## WMo₂ZrTe₈ in Pm
rVV10 results
formation energy per atom: -0.2 eV per atom

## PbSb2O6 in P-31m
r2SCAN results
formation energy per atom: -1.6 eV per atom

## LiNbO3-type MgSiO₃
PBE results
formation energy per atom: -2.5 eV per atom
measured: MgSiO3 (orthoenstatite, Pbca): formation enthalpy -1546.3 kJ/mol (298 K, calorimetry)

## ordered GeSe₀.₅S₁.₅ in P1
MACE-MPA-0 (machine-learned potential) results
remark: doubtful: it relaxed to a cell whose proportions differ from the given one's by over 8%
formation energy per atom: -0.3 eV per atom